crystal & symmetry & system & method & remark & result \\
\hline
Mg$_2$Cd$_2$HgSSe$_4$ & No. 6 & - & PBEsol & - & onset of strong absorption (10 per μm) 2.323 eV; reflectance at 589 nm 23.38 %; refractive index at 589 nm 2.802; extinction coefficient at 589 nm 0.416; refractive index at 193 nm 2.081; extinction coefficient at 193 nm 1.603 \\
SrPd3Au2 & P6/mmm & neutral Pd interstitial, 36-atom cell, from the pure elements & r2SCAN & - & formation energy 0.52 eV \\
211 MAX phase Nb$_2$AlC & - & point defect Li$_{Al}$, on 1 of 8 sublattice sites & r2SCAN & - & density of states within about 0.4 eV of the Fermi level 0.385 states/eV per atom \\
A-type Y$_2$O$_3$ & - & - & HSE06 & - & lattice constant a 3.645 Å; lattice constant c 5.844 Å \\
Fe$_{11}$RuSi$_2$ & No. 6 & pair arrangement: intermediate & r2SCAN & - & shortest distance between the two Ru atoms 4.050 Å \\
La$_3$CoAl$_3$Sn$_2$ & No. 189 & (10$\bar{1}$0) facet, d$_{slab}$ = 12.8 Å & HSE12s & - & density of states within about 0.2 eV of the Fermi level 0.473 states/eV per atom \\
Ba$_2$CaRuO$_6$ & No. 225 & - & LDA (VWN) & not the ground state & density of states within about 0.4 eV of the Fermi level 0.502 states/eV per atom; spin polarisation near the Fermi level 31.77 %; largest spin moment on one atom 0.807 μB \\
NbV$_2$Mo & No. 123 & (110) facet, d$_{slab}$ = 6.5 Å & PBEsol & - & work function 4.72 eV \\